When an N dangling bond (backed by three Ga) with added H near the interface of Si3N4 on the polar faces of Al0.25Ga0.75N (1.0 Å deep in Al0.25Ga0.75N, interface 2, N-face (000-1) Al0.25Ga0.75N/Si3N4) is calculated with HISS (remark: one site in one model; shallow levels aren't counted; a lower structure may be missing), the equilibrium defect charge state across the full band gap of Al0.25Ga0.75N is 0.00 e. We ran HISS on an N dangling bond (backed by two Ga and one Al) with O in place of the N near the interface of SiO2 on the polar faces of Al0.25Ga0.75N (1.1 Å into the Al0.25Ga0.75N from interface 2, the N face, (000-1), of Al0.25Ga0.75N against SiO2) (remark: one site in one model; shallow levels aren't counted) and found that its equilibrium defect charge state across the full band gap of Al0.25Ga0.75N is 0.00 e. We ran HISS on an O vacancy with added 2 F near the interface of Al2O3 on Al0.25Ga0.75N(0001) (1.1 Å into amorphous Al2O3 from interface 2 (N face, (000-1), of Al0.25Ga0.75N)) (remark: one site in one model; shallow levels aren't counted) and found that its equilibrium defect charge state across the full band gap of Al0.25Ga0.75N is 0.00 e.